Calculations on the etch step (*Ge)GeCl3 + *Ge-Cl → *Ge + *Ge + GeCl4(g) (GeCl4 leaving, with a neighbour's Cl; once the site has reacted with 2 Cl2) on Si0.5Ge0.5(100)-(2×1), with one Cl on each dimer atom (at a site where one Ge atom starts bonded to Cl at 2.17, Cl at 2.17, Cl at 2.18, Ge at 2.57 Å, 1.22 nm² cell) with rev-vdW-DF2//r²SCAN+rVV10 (remark: r2SCAN+rVV10 missed its lab check on desorption; includes the strain of a crowded layer; one random arrangement of the alloy) yield an overall reaction energy to the desorbed products of -0.39 eV and a desorption energy of the volatile product of 0.25 eV.

With r²SCAN+rVV10, we obtain for the reaction Si-O + HCl → Si-Cl + H-O of one molecule with one Si-O bond in glassy SiO_x at x = 1.75 (Si40O70 structural model) (at one 1.65 Å bond picked for a low transition state, with the attacked Si bonded to 3 O and 1 Si, and the leaving O to 2 Si at an angle of 146° to the bond) (remark: this method missed its lab check on reaction energies; the glass is a bond-switching model) a reaction energy relative to the gas-phase molecule and the pristine glass (negative = exothermic) of -0.12 eV.

With rev-vdW-DF2 on r²SCAN+rVV10 geometries, we obtain for the reaction Si-O + CH3OH → Si-OCH3 + H-O of one molecule with one Si-O bond in amorphous silicon oxycarbide with 9% C and no H (modelled as Si42C10O64) (at one 1.68 Å bond picked for a low product, with the attacked Si bonded to 3 O and 1 C, and the leaving O to 2 Si at an angle of 125° to the bond) (remark: the same calculation in r2SCAN+rVV10 missed its lab check on reaction energies; the glass is a bond-switching model) a reaction energy relative to the gas-phase molecule and the pristine glass (negative = exothermic) of -1.41 eV.

Calculations on the reaction AlH(CH3)2* → Al(CH3)2* + H* on Al-terminated RuAl(100) precovered with 1.9 tmm per nm² (1.07 nm² cell, tmm: trimethylenemethane) with optB88-vdW//rev-vdW-DF2 (remark: this method puts whole depositions too far uphill) yield a ΔE_rxn (species adsorbed separately) of 0.73 eV.